1. CaCO3 (space group Ama2, no. 40): SCAN (remark: doubtful) harmonic mean of the directional hole effective masses 2.923 m0